First-principles data

| Formula | Space group | Functional | E_form [eV atom⁻¹] |
|---|---|---|---|
| ZnNiCa | P6₃/mmc | r2SCAN | -0.17 |
| As2Te | P-3m1 | r2SCAN+D4 | 0.05 |
| Sn₂Co₂Th | P4/nmm | r2SCAN | -0.25 |
| MoBiLaO₆ | Pcca | r2SCAN+U | -2.42 |